DFT results

LAK on r²SCAN geometries predicts that a Ga atom (bonded to 4 O at 1.81 to 1.84 Å) in indium gallium oxide (amorphous, 1 In per 5 Ga) (defect-free, melt-quenched sample 3) (remark: such values missed their lab check; a learned potential made the glass) has a NQCC C_Q for Ga-71 of 15.4 MHz.
HISS predicts that F substituting for N near the Si3N4/GaN interfaces on both polar faces (1.2 Å inside GaN from interface 1, Si3N4/GaN on the (0001) Ga face) (remark: one site in one model; shallow levels aren't counted) has a thermodynamically stable charge state for EF at the GaN valence band maximum of 2 e and a lowest-energy charge state with the Fermi level at the GaN CBM of 0.00 e.
rev-vdW-DF2 on r²SCAN+rVV10 geometries predicts that the reaction Si-O + H2 → Si-H + H-O of one molecule with one Si-O bond in amorphous SiO2 of ordinary density, built by bond switching (at one 1.64 Å bond picked for a low transition state, with the attacked Si bonded to 4 O, and the leaving O to 2 Si at an angle of 129° to the bond) (remark: not checked against measurements; the glass is a bond-switching model) has an energy of the pre-reaction complex relative to the gas-phase molecule and the bare glass of -0.09 eV.
LAK with a full core hole on r²SCAN geometries gives an O atom (neighbours Ga at 1.82 Å (which has 4 O), In at 2.10 Å (5 O), In at 2.17 Å (6 O)) in amorphous In-Ga-Zn oxide (In:Ga:Zn = 2:1:1) (defect-free, quenched sample 5, 1 eV broadening, energy scale calibrated to ZnO's measured peak) (remark: such values missed their lab check; a learned potential made the glass) an onset energy of the oxygen K-edge NEXAFS spectrum at the 0.25 Mb level of 531.96 eV, an O K-edge XAS centroid (528–548 eV) of 538.13 eV, a position of the 1st of 2 absorption peaks at the O K edge of 534.0 eV and an O K-edge photoabsorption peak location (no. 2 of 2) of 539.5 eV.
HSE06-D3//r²SCAN+rVV10 gives Zr(NEtMe)4 adsorbed on 4H-SiC(0001), with one H on each top Si atom (not dissociated, surface concentration 0.64E14 cm-2) (remark: not checked against measurements) an adsorbate binding energy Eb (more negative = stronger binding) of -0.80 eV.
PBEsol predicts that the perovskite compound LaLuO3 (film orientation: (111), biaxial strain: -2%, SG: P21/c, axes: pseudocubic, a ≤ b ≤ c) (remark: the same calculation in r2SCAN+rVV10 missed its lab check; r2SCAN+rVV10 missed a lab check of how strain shifts anatase's soft mode) has a polar soft-mode frequency ωSM along a of 88 cm⁻¹, a frequency of the soft mode polarized along b of 133 cm⁻¹, a frequency of the soft mode polarized along c of 133 cm⁻¹, a fraction of the a-axis ionic permittivity due to the soft mode of 0.34, a relative weight of the soft mode in the phonon part of the permittivity (E ∥ b) of 0.18 and a Δε_soft/ε_ion along c of 0.18.
LDA predicts that polar orthorhombic HfO2 (No. 29) with 3.12% of the anions replaced by N and 1.56% of the O sites vacant to balance charge ((111) film at -2% biaxial strain (Hf32O61N2 cell), homogeneous reversal with exchange of polar and spacer layer roles) (remark: not checked against measurements) has a polarization reversal barrier of 74.4 meV per formula unit, a ΔE between final and initial polarization states, E_final − E_initial, with dopants kept on their original sites of 41.4 meV per formula unit and a ½ΔP on switching, c-axis component of 57.9 μC/cm2.
harmonic transition-state theory on r²SCAN+rVV10//rev-vdW-DF2 gives the reaction iPr-dad* → CH3CH(CH2)NCHCHNCH(CH3)CH3* + H* on Al-terminated NiAl(100) (iPr-dad: 1,4-diisopropyl-1,4-diazabutadiene) (remark: the same calculation in rev-vdW-DF2 missed its lab check on barriers) a lg(k_fwd/s⁻¹) at 200 °C of -0.1, a lg(k_fwd/s⁻¹) at 300 °C of 2.1, a lg(k_fwd/s⁻¹) at 400 °C of 3.7, a log10(k_rev/s⁻¹) at 300 °C, per site at unit coverages of -4.2 and a reactive sticking coefficient at 300 °C (log10) of 0.0.
harmonic transition-state theory on rev-vdW-DF2 predicts that the splitting of surface-bound IrF6 into surface-bound IrF5 and F on the Al/Ir-terminated (110) face of IrAl already carrying 3.9 adsorbed aluminum atoms per square nanometer (in-plane cell area 1.02 nm²) (remark: this method missed its lab check on clean surfaces' barriers; only an estimate, as no saddle converged; may be too fast, as any rise to the separated fragments isn't counted) has a reactive sticking coefficient at 300 °C (log10) of 0.0.
RPBE gives an ordered alloy formed by replacing 1 out of every 16 Mo atoms with Pt in Mo [Im-3m] (neutral Mo15Pt supercell, space group Pm-3m, uniaxial tension along [100], transverse stresses relaxed) (remark: not checked against measurements; earlier instabilities weren't tested) a theoretical tensile strength, taken at the first true-stress peak of 19.1 GPa, an engineering strain corresponding to the ideal tensile strength of 11.2 % and a change in ideal tensile strength relative to the pure host of -30.4 %.
HSE06 gives the Co-Zn pair (Co_i–Zn_Si) in diamond cubic Si (charge -1, spin 1, about C3v symmetry, nucleus: Zn with 4 Si at 2.30 to 2.43 Å and 1 Co at 2.40 Å, part of the defect, 2.4 Å from the atom with the most spin) (remark: the isotropic part lacks core polarization) a smallest-magnitude principal value of the ⁶⁷Zn hyperfine tensor of -1.26 MHz, a middle ⁶⁷Zn A-tensor principal value (ordered by magnitude) of -1.26 MHz and a zinc-67 hyperfine interaction along the principal axis of strongest coupling of -4.15 MHz.
PBEsol on r²SCAN geometries predicts that an extra Bi atom in amorphous Ti38B25N37 (relaxed from the largest voids, mean over sites) (remark: not checked against measurements; a learned potential made the glass) has a solution energy with bulk bismuth as the reference state of 2.74 eV.
r²SCAN+rVV10 on rev-vdW-DF2 geometries predicts that an ordered monolayer of the sulfonic acid C12H26O3S (R-SO3H → RSO3* + H*, R = dodecyl, H* on a surface anion) on bare tetragonal SrTiO3(001), SrO-ended (3.3 molecules per square nanometre, with 1 in the computational cell) (remark: this kind of calculation missed its lab check; such changes were mostly too negative) has a coating-induced vacuum level shift without band bending of 1.34 eV.
r2SCAN predicts that Mn on Ga's site next to Zn on Ga's site in wurtzite GaN [P63mc] (in its lowest form at each charge) (remark: not checked against measurements) has a (+/0) charge transition level above the VBM of 0.85 eV, a d(ET − EV)/dp, +1/0 level of 4 meV/GPa and a pressure coefficient of EC − ε(+1/0) of 32 meV/GPa.
DD-RSH-CAM predicts that substitutional La on the Zn site in MgZn7Se8 [F-43m] (chemically ordered alloy, 4b site, 4 Se neighbors, mean bond length 2.47 Å) (remark: this method missed its lab check) has a most positive stable charge state of 1 e and a lowest stable charge state of 0.00 e.
r2SCAN predicts that V_O + H near the interface of a-La2O3 on a-SiO2 (at a depth of 0.3 Å in amorphous SiO2 from interface 1) (remark: one site in one model; a metastable level in HSE06; the same calculation in HSE06 missed its lab check) has a (+1/0) charge transition level above the VBM of amorphous La2O3 of 3.67 eV.
one-shot HSE06 on r²SCAN+rVV10 orbitals and geometries gives a free-standing (112) slab of tetragonal (P42/nmc) Hf0.5Zr0.5O2 with 8 cation layers (indexed using lattice parameters 3.6, 3.6 and 5.2 Å, alternating planes of hafnium and zirconium, uptake of 2 H2O per 37 Å² cell on each face) (remark: not checked against measurements; it may have no barrier to the lower form; sensitive to the arrangement of H; only metastable; the k-mesh can miss a band edge) a depth of the valence band maximum below the higher of the two surface vacuum levels of 7.04 eV, an ionisation potential referenced to the lower of the two faces' vacuum levels of 6.58 eV, an EA (higher-vacuum-level surface) of 1.48 eV and an electron affinity (EA) on the lower-vacuum-level side of 1.03 eV.
r²SCAN on r²SCAN+rVV10 geometries gives a Cl atom (bonded to 3 La of the surface) of reacted SiMe3Cl (split into C3H9Si (on O) and Cl (on La)) on clean hexagonal La2O3(0001) (θ = 0.83 nm⁻²) (remark: other products may be lower; a little less sure, as it converged slowly) a q_Bader(Cl) with the core hole (hole charge included) of 0.01 e and an increase in the adsorbate's Bader electron population with the core hole (an overestimate of the charge transfer) of 0.19.
r²SCAN with HSE06 band edges gives F in an interstitial position in B-Nb2O5 [C2/c] (remark: a lower state may be missing; the host's gap is unsure; the carriers probably lie mostly on the host's atoms; the guest may have taken a host atom's site) a (2+/+) charge transition level above the VBM of 1.95 eV, a (2+/+) charge transition level below the CBM of 2.11 eV, a (+/−) charge transition level above the VBM of 2.05 eV and a (+/−) charge transition level below the CBM of 2.02 eV.
RPBE on r²SCAN geometries gives substitutional Ca on the Ta site in TaN [P-62m] (most stable of the symmetry-inequivalent sites, chemical-potential limits from the pure elements or the onset of spontaneous vacancies, other compounds neglected) (remark: not checked against measurements; may not be converged with the cell's size) a dissolution energy of Ca from bulk Ca (Ta-rich) of 0.56 eV and a dissolution energy of Ca from bulk Ca (N-rich) of -1.40 eV.
HSE06//r²SCAN+rVV10 predicts that the pristine monoclinic HfO2(-111) slab after adding 5.3 HCl per nm² as adsorbate (surface area of 1.31 nm² per cell) (remark: a rebuilt layer, which a real surface needn't reach) has an E_vac(modified) − E_vac(unmodified), each relative to the potential deep in the slab of 0.87 eV.
HSE06 on r²SCAN+rVV10 geometries predicts that HfO2 in the orthorhombic Pbcn structure with 6.25% Al and 6.25% V substitution on the cation sublattice (relaxed lattice parameters and positions (zero stress), one Hf28Al2V2O64 SQS, no configurational averaging) (remark: not checked against measurements) has a calculated band gap (counting any defect levels) of 3.49 eV.
ωB97X-D3(BJ) predicts that the transition state for the gas-phase protolysis reaction Pt(CH3)2(CO)2 + HI → Pt(CH3)I(CO)2 + CH4 (singlet PES) has a breaking Pt–C bond length of 2.23 Å, a MBO(Pt–C) for the breaking bond of 0.60, a breaking H–I bond length of 1.96 Å, a MBO(H–I) for the breaking bond of 0.53, a length of the forming Pt–I bond of 3.14 Å and a Pt–I Mayer bond order (forming bond) of 0.21.
r²SCAN+rVV10 gives Ge(110)-H surface (one H on each top Ge atom) at an adsorbed HCl coverage of 2.2 per nm² (surface area of 1.36 nm² per cell) (remark: a rebuilt layer, which a real surface needn't reach) a ⟨q_Bader⟩, added Cl, CN_Ge = 1 of -0.58 e and a mean bonded Cl-Ge interatomic distance, added Cl attached to 1 Ge of 2.203 Å.